{"formula": "ordered Hf0.5Ti0.5O2", "sg": "I4_1/a", "xc": "HSE", "calculated band gap [eV]": 4.9, "experiment": "Hf0.5Ti0.5O2 (orthorhombic, Pbcn): optical gap = 3.42 eV (film, annealed, indirect allowed transition, XPS Hf:Ti 0.38:0.62, optical absorption)"}